DFT results

Compound	Space group	Case	Theory	Remark	Result
monoclinic hafnium oxide	-	(Cuᵢ–S_O) defect complex, ground-state structure at each charge state q	DFT-HSE06	the supercell may bias an open shell's anisotropy; not checked against measurements	lowest principal value of the elastic dipole (positive if it expands the crystal) (charge +2, Fermi level at the valence band top) 10.2 eV; middle principal value of the elastic dipole (positive if it expands the crystal) (charge +2, Fermi level at the valence band top) 14.0 eV; highest principal value of the elastic dipole (positive if it expands the crystal) (charge +2, Fermi level at the valence band top) 32.2 eV
HZO	Pc	(Mg_Hf–La_Hf) defect complex, atomically ordered alloy, global-minimum geometry for each charge state q	DFT-r2SCAN	the pair may not be bound; not checked against measurements	lowest principal value of the elastic dipole (positive if it expands the crystal) (charge -3, Fermi level at the valence band top) 12.6 eV; middle principal value of the elastic dipole (positive if it expands the crystal) (charge -3, Fermi level at the valence band top) 24.3 eV; highest principal value of the elastic dipole (positive if it expands the crystal) (charge -3, Fermi level at the valence band top) 30.8 eV
Si2N2O	Cmc21	interstitial Ni, in the lowest form on its migration path	DD-r2SCAN	a rival form or path lies close; not checked against measurements	lowest principal value of the elastic dipole (positive if it expands the crystal) (charge 0) -2.2 eV; middle principal value of the elastic dipole (positive if it expands the crystal) (charge 0) 0.1 eV; highest principal value of the elastic dipole (positive if it expands the crystal) (charge 0) 1.3 eV
silicon-I	-	(Pt_Si–Al_Si) defect complex, ground-state structure at each charge state q	DFT-HSE06	-	lowest principal value of the elastic dipole (positive if it expands the crystal) (charge +1, Fermi level at the valence band top) 0.6 eV; middle principal value of the elastic dipole (positive if it expands the crystal) (charge +1, Fermi level at the valence band top) 3.0 eV; highest principal value of the elastic dipole (positive if it expands the crystal) (charge +1, Fermi level at the valence band top) 3.0 eV
zincite (zinc oxide)	-	Pb_Zn center, ground-state structure at each charge state q	DD-r2SCAN	not checked against measurements	lowest principal value of the elastic dipole (positive if it expands the crystal) (charge +1, Fermi level at the valence band top) 12.6 eV; middle principal value of the elastic dipole (positive if it expands the crystal) (charge +1, Fermi level at the valence band top) 13.8 eV; highest principal value of the elastic dipole (positive if it expands the crystal) (charge +1, Fermi level at the valence band top) 13.8 eV
beta-Si3N4	P63/m	Hf on Si's site next to Si on N's site, in its lowest form at each charge	DD-r2SCAN	the pair may not be bound; not checked against measurements	lowest principal value of the elastic dipole (positive if it expands the crystal) (charge -1, Fermi level at the valence band top) 14.0 eV; middle principal value of the elastic dipole (positive if it expands the crystal) (charge -1, Fermi level at the valence band top) 20.5 eV; highest principal value of the elastic dipole (positive if it expands the crystal) (charge -1, Fermi level at the valence band top) 37.5 eV
c-indium oxide	-	(Sn_In–Mg_In) defect complex, ground-state structure at each charge state q	DD-r2SCAN	not checked against measurements	lowest principal value of the elastic dipole (positive if it expands the crystal) (charge 0) -8.7 eV; middle principal value of the elastic dipole (positive if it expands the crystal) (charge 0) -7.7 eV; highest principal value of the elastic dipole (positive if it expands the crystal) (charge 0) -6.0 eV
3C-SiC	F-43m	Ag on Si's site, in its lowest form at each charge	DFT-r2SCAN	the spin is unsure; not checked against measurements	lowest principal value of the elastic dipole (positive if it expands the crystal) (charge -1, Fermi level at the valence band top) 10.1 eV; middle principal value of the elastic dipole (positive if it expands the crystal) (charge -1, Fermi level at the valence band top) 10.7 eV; highest principal value of the elastic dipole (positive if it expands the crystal) (charge -1, Fermi level at the valence band top) 17.9 eV
3C-gallium phosphide	-	Ru_Ga center, ground-state structure at each charge state q	DFT-HSE06	not checked against measurements	lowest principal value of the elastic dipole (positive if it expands the crystal) (charge 0) -4.9 eV; middle principal value of the elastic dipole (positive if it expands the crystal) (charge 0) -4.5 eV; highest principal value of the elastic dipole (positive if it expands the crystal) (charge 0) 1.9 eV
calcium fluoride	Fm3̄m	Bᵢ center, ground-state configuration along the migration path	DFT-r2SCAN	a rival form or path lies close; the supercell may bias an open shell's anisotropy; not checked against measurements	lowest principal value of the elastic dipole (positive if it expands the crystal) (charge -1, Fermi level at the valence band top) 9.5 eV; middle principal value of the elastic dipole (positive if it expands the crystal) (charge -1, Fermi level at the valence band top) 14.3 eV; highest principal value of the elastic dipole (positive if it expands the crystal) (charge -1, Fermi level at the valence band top) 14.3 eV
magnesium oxide	Fm3̄m	(V_O–N_O) defect complex, ground-state configuration along the migration path	DFT-PBEsol	a rival form or path lies close; not checked against measurements	lowest principal value of the elastic dipole (positive if it expands the crystal) (charge -1, Fermi level at the valence band top) 6.4 eV; middle principal value of the elastic dipole (positive if it expands the crystal) (charge -1, Fermi level at the valence band top) 7.0 eV; highest principal value of the elastic dipole (positive if it expands the crystal) (charge -1, Fermi level at the valence band top) 7.2 eV
zinc-blende ZnS	F-43m	Al on Zn's site next to a vacancy of S, in its lowest form at each charge	DD-r2SCAN	not checked against measurements	lowest principal value of the elastic dipole (positive if it expands the crystal) (charge -1, Fermi level at the valence band top) -12.5 eV; middle principal value of the elastic dipole (positive if it expands the crystal) (charge -1, Fermi level at the valence band top) -11.9 eV; highest principal value of the elastic dipole (positive if it expands the crystal) (charge -1, Fermi level at the valence band top) -2.7 eV
diamond-cubic germanium	Fd3̄m	Oᵢ center, ground-state configuration along the migration path	DFT-HSE06	the same calculation in r2SCAN missed its lab check	lowest principal value of the elastic dipole (positive if it expands the crystal) (charge 0) 2.5 eV; middle principal value of the elastic dipole (positive if it expands the crystal) (charge 0) 2.6 eV; highest principal value of the elastic dipole (positive if it expands the crystal) (charge 0) 13.8 eV
monoclinic zirconia	P2₁/c	(C_O–Al_Zr) defect complex, ground-state structure at each charge state q	DFT-r2SCAN	the supercell may bias an open shell's anisotropy; not checked against measurements	lowest principal value of the elastic dipole (positive if it expands the crystal) (charge +2, Fermi level at the valence band top) -3.3 eV; middle principal value of the elastic dipole (positive if it expands the crystal) (charge +2, Fermi level at the valence band top) 0.3 eV; highest principal value of the elastic dipole (positive if it expands the crystal) (charge +2, Fermi level at the valence band top) 7.9 eV
β-gallium oxide	-	(Liᵢ–Be_Ga) defect complex, ground-state structure at each charge state q	DFT-r2SCAN	not checked against measurements	lowest principal value of the elastic dipole (positive if it expands the crystal) (charge 0) -7.2 eV; middle principal value of the elastic dipole (positive if it expands the crystal) (charge 0) -1.0 eV; highest principal value of the elastic dipole (positive if it expands the crystal) (charge 0) 9.0 eV
hafnon (hafnium silicate)	-	(V_O–C_O) defect complex, ground-state configuration along the migration path	DD-r2SCAN	a rival form or path lies close; not checked against measurements	lowest principal value of the elastic dipole (positive if it expands the crystal) (charge -2, Fermi level at the valence band top) 6.2 eV; middle principal value of the elastic dipole (positive if it expands the crystal) (charge -2, Fermi level at the valence band top) 8.0 eV; highest principal value of the elastic dipole (positive if it expands the crystal) (charge -2, Fermi level at the valence band top) 9.7 eV
wurtzite gallium nitride	P6₃mc	(Fᵢ–Mn_Ga) defect complex, ground-state structure at each charge state q	DFT-r2SCAN	not checked against measurements	lowest principal value of the elastic dipole (positive if it expands the crystal) (charge -1, Fermi level at the valence band top) 8.0 eV; middle principal value of the elastic dipole (positive if it expands the crystal) (charge -1, Fermi level at the valence band top) 10.7 eV; highest principal value of the elastic dipole (positive if it expands the crystal) (charge -1, Fermi level at the valence band top) 14.2 eV
cubic gallium arsenide	-	(V_As–Si_Ga) defect complex, ground-state structure at each charge state q	DFT-HSE06	-	lowest principal value of the elastic dipole (positive if it expands the crystal) (charge 0) -17.6 eV; middle principal value of the elastic dipole (positive if it expands the crystal) (charge 0) -6.5 eV; highest principal value of the elastic dipole (positive if it expands the crystal) (charge 0) 0.8 eV
theta-alumina	-	(N_O–Ga_Al) defect complex, ground-state structure at each charge state q	DD-r2SCAN	the supercell may bias an open shell's anisotropy; not checked against measurements	lowest principal value of the elastic dipole (positive if it expands the crystal) (charge 0) 4.1 eV; middle principal value of the elastic dipole (positive if it expands the crystal) (charge 0) 7.2 eV; highest principal value of the elastic dipole (positive if it expands the crystal) (charge 0) 7.4 eV
wurtzite aluminum nitride	-	(Ti_Al–Be_Al) defect complex, ground-state structure at each charge state q	DFT-r2SCAN	not checked against measurements	lowest principal value of the elastic dipole (positive if it expands the crystal) (charge 0) -4.1 eV; middle principal value of the elastic dipole (positive if it expands the crystal) (charge 0) -1.6 eV; highest principal value of the elastic dipole (positive if it expands the crystal) (charge 0) -0.9 eV
cubic BAs	F-43m	Si on As's site next to a vacancy of B, in its lowest form at each charge	DFT-HSE06	not checked against measurements	lowest principal value of the elastic dipole (positive if it expands the crystal) (charge -2, Fermi level at the valence band top) -17.1 eV; middle principal value of the elastic dipole (positive if it expands the crystal) (charge -2, Fermi level at the valence band top) 2.4 eV; highest principal value of the elastic dipole (positive if it expands the crystal) (charge -2, Fermi level at the valence band top) 2.4 eV
cubic Y2O3	Ia-3	vanadium (V, which isn't a vacancy) on Y's site, in its lowest form at each charge	DD-r2SCAN	the supercell may bias an open shell's anisotropy; not checked against measurements	lowest principal value of the elastic dipole (positive if it expands the crystal) (charge -1, Fermi level at the valence band top) -5.6 eV; middle principal value of the elastic dipole (positive if it expands the crystal) (charge -1, Fermi level at the valence band top) -5.6 eV; highest principal value of the elastic dipole (positive if it expands the crystal) (charge -1, Fermi level at the valence band top) -2.6 eV
ZrSiO4	I41/amd	Al on Si's site next to P on Si's site, in its lowest form at each charge	DFT-r2SCAN	not checked against measurements	lowest principal value of the elastic dipole (positive if it expands the crystal) (charge 0) 3.4 eV; middle principal value of the elastic dipole (positive if it expands the crystal) (charge 0) 3.4 eV; highest principal value of the elastic dipole (positive if it expands the crystal) (charge 0) 6.1 eV
sphalerite zinc selenide	-	(N_Se–Cl_Se) defect complex, ground-state structure at each charge state q	DFT-HSE06	not checked against measurements	lowest principal value of the elastic dipole (positive if it expands the crystal) (charge 0) -10.7 eV; middle principal value of the elastic dipole (positive if it expands the crystal) (charge 0) -10.6 eV; highest principal value of the elastic dipole (positive if it expands the crystal) (charge 0) -7.0 eV